DFT results

formula  case  method  remark  result
wurtzite-phase ZnO(0001) ALD starting surface with 5.6 bridging hydroxyls (OH) per nm²  reaction O-H* + AlMe2(OiPr) → O-AlMe(OiPr)* + CH4 (first ligand exchange), periodic surface cell, 1.08 nm²  rev-vdW-DF2//r2SCAN+rVV10  r2SCAN+rVV10 missed its lab check on barriers; the polar slab has an unscreened field  reaction barrier starting from an intermediate, E_act 1.01 eV; energy of the transition state above the separated reactants -1.82 eV; reverse reaction barrier measured from an intermediate 1.60 eV
β-Si3N4(0001) with 6.0 NH2 and 6.0 NH per nm²  reaction N-H* + VO(OiPr)3 → N-VO(OiPr)2* + iPrOH (first ligand exchange), 1.50 nm² cell  RPBE//r2SCAN+rVV10  r2SCAN+rVV10 missed its lab check on barriers  activation energy from the adsorbed state 1.72 eV; energy of the transition state above the separated reactants 2.05 eV; reverse reaction barrier relative to the adsorbed product state 1.22 eV; energetic span of the reaction path, desorption included (largest rise from any state to a later one) 2.05 eV
Cl/Ge(100)-(2×1) with Cl-Ge-Ge-Cl dimers  etch step (*Ge)2(*GeCl)GeCl + HF(g) → (*Ge)2GeClF + *GeHCl (HF breaking the Ge-Ge dimer bond), supercell cross-section 1.28 nm²  rev-vdW-DF2//r2SCAN+rVV10  r2SCAN+rVV10 missed its lab check on barriers  activation energy from the adsorbed state 1.39 eV; effective activation energy E_a,eff (greatest rise from any state to any later state) 1.39 eV
a-SiO2 with a surface fluorine concentration of 4.1 at./nm²  etch step (*O)SiF3 + HF(g) + H2O(g) → *OH + H2O(g) + SiF4(g) (HF breaking the last Si-O back bond, with H2O as the proton's relay; once the site has reacted with 1 HF), scission of the 1.61 Å bond at the Si with starting bonds Si-F 1.56, 1.57, 1.57 Å and Si-O 1.61 Å, in-plane cell area 1.45 nm²  HSE06-D3(BJ)//r2SCAN+rVV10  r2SCAN+rVV10 missed its lab check on barriers; one patch of a glass that a learned potential made; one site of one small amorphous model; the saddle may be that of another motion; the surface is metastable, as it has a lower form  activation energy from the adsorbed state 0.56 eV; ΔE_TS vs. isolated reactants -0.32 eV; activation energy of the reverse reaction starting from the adsorbed products 0.80 eV; overall reaction barrier, taken as the greatest climb from any state to a later one on the energy profile including desorption 0.95 eV